Calculated properties

With DFT (LDA), we obtain for MoSe3Ta2Te3 in P3m1 (fixed MoPt2Se3Te3 cell) a mean density of states in a window of roughly ±0.2 eV centred on EF of 0.726 states/eV per atom.